orthorhombic NiFeB (space group Ima2, orthorhombic) | DFT-r2SCAN | near-Fermi-level density of states (DOS, window half-width ≈ 0.2 eV): 0.535 states/eV per atom | spin polarization near the Fermi level: -59.89 % | largest on-site spin moment: 2.441 μB